L10 PtMn; r2SCAN (remark: not the ground state); magnetization M: 2.3 μB/atom
Fe₂PtPdNi₈ (space group No. 6); PBE; magnetization M: 0.9 μB/atom